DFT results

Task: estimate the PBE0-D3(BJ)/SMD//B3LYP-D4 result for the aqueous cleavage of the Si-N bond of Si(NH2)2(OH)-NH2 (a cluster model of silicon nitride) by F⁻ (3 further explicit waters, etchant at 1 mol/L, associative path) (remark: this method missed its lab check).
Answer: ΔG for forming the fourth intermediate, an adduct, from the isolated reactants at 25 °C 30.0 kJ/mol and relative Gibbs energy of intermediate 5 (adduct, 25 °C, separated reactants = 0) 30.1 kJ/mol

Task: estimate the ωB97M-V/C-PCM//B3LYP-D4 result for the aqueous SiF₃-OSi(OH)₃ + F⁻ reaction (Si–O cleavage, SiO₂ cluster model) (explicit solvation by 6 further H2O, 1 mol dm⁻³ etchant, by an associative mechanism) (remark: this method missed its lab check).
Answer: ΔG for forming the fourth intermediate, an adduct, from the isolated reactants at 25 °C -33.0 kJ/mol, relative Gibbs energy of transition state 5 (Si–O scission, 25 °C, separated reactants = 0) -22.7 kJ/mol and Gibbs free energy of the product complex relative to the separated reactants at 25 °C -38.0 kJ/mol

Q: What does PBE0-D3(BJ)/SMD//B3LYP-D4 give for the aqueous Si(OH)F₂-OSiH₃ + F⁻ reaction (Si–O cleavage, SiO₂ cluster model) (explicit solvation by 4 further H2O, 1 mol dm⁻³ etchant, by an associative mechanism) (remark: this method missed its lab check)?
A: The ΔG for forming the fourth intermediate, an adduct, from the isolated reactants at 25 °C is 34.5 kJ/mol, the relative Gibbs energy of transition state 5 (Si–O scission, 25 °C, separated reactants = 0) is 34.9 kJ/mol and the Gibbs free energy of the product complex relative to the separated reactants at 25 °C is -5.8 kJ/mol.

Q: What does ωB97M-V/SMD//B3LYP-D4 give for the aqueous cleavage of the Si-N bond of SiF3-NHSiF3 (a cluster model of silicon nitride) by water (helped by H3PO4) (3 further explicit waters, etchant at 1 mol/L, associative path) (remark: this method missed its lab check)?
A: The ΔG for forming the fourth intermediate, an adduct, from the isolated reactants at 25 °C is -14.7 kJ/mol, the Gibbs energy of TS-5 relative to the free reactants, Si-O breaks and H transfer, at 25 °C is 25.6 kJ/mol, the relative Gibbs energy of intermediate 5 (adduct, 25 °C, separated reactants = 0) is 8.7 kJ/mol, the Gibbs free energy of TS6 (Si-N bond cleavage) relative to the separated reactants at 25 °C is 10.3 kJ/mol and the Gibbs free energy of the product complex relative to the separated reactants at 25 °C is -21.2 kJ/mol.

Q: What does PBE0-D3(BJ)/SMD//B3LYP-D4 give for H₃PO₄-mediated Si–N bond breaking with H₃O⁺ participation in the Si(NH₂)₂(OH)-NH₂ cluster model of SiN_x in aqueous media (associative reaction path, 1 M etchant as a preformed complex, 3 added explicit waters) (remark: this method missed its lab check)?
A: The ΔG for forming the fourth intermediate, an adduct, from the isolated reactants at 25 °C is -141.7 kJ/mol, the relative Gibbs energy of transition state 5 (Si–N scission, 25 °C, separated reactants = 0) is -96.2 kJ/mol and the Gibbs free energy of the product complex relative to the separated reactants at 25 °C is -179.0 kJ/mol.